Calculated properties

H$_2$ on hydroxylated bixbyite In$_2$O$_3$(111) with 3.4 bridging OH per nm², 0.56 intact molecules per nm² by r2SCAN+rVV10 -> nearest nonbonded approach of adsorbate H to surface In 2.74 Å, largest-magnitude change in H-H bond length on adsorption (signed) 0.008 Å